Calculated properties

Formula  Symmetry  Functional  Calculated E_g^dir [eV]  Hole effective mass m_h* harmonically averaged over directions [mₑ]
CBrAs  R3m  HSE06+D3  4.120  1.333